DFT results

AM05 gives Ba2CuO2F (R-3m, no. 166) (remark: doubtful) a reciprocal of the direction-averaged inverse hole effective mass of 5.444 m_e. LDA predicts that BaSrSbI (R3m, no. 160) has a reciprocal of the direction-averaged inverse hole effective mass of 0.477 m_e.